Simulation summary

* bare Ge(100), with buckled dimers (p(2×2)), surface Ge atom (bonded to 3 Ge, and to Ti of the adsorbate; 0.3 Å below the adsorbate-free surface's top heavy atom) beside intact adsorbed Ti(NMe2)4, coverage 0.78 per nm²: r2SCAN ΔSCF on r2SCAN+rVV10 geometries (remark: its lab check passed, but had no case like this; a 3p hole stands in for the 3d one) Ge 3d5/2 core-level binding energy (CLBE, from the surface's pre-adsorption vacuum level, aligned to one measured peak) 33.22 eV, ΔBE(Ge 3d5/2) vs. the substrate peak -0.58 eV, initial-state component of the Ge 3d5/2 binding energy shift with respect to the substrate line -0.53 eV, final-state relaxation term in BE(Ge 3d5/2) − BE(substrate Ge 3d5/2) -0.05 eV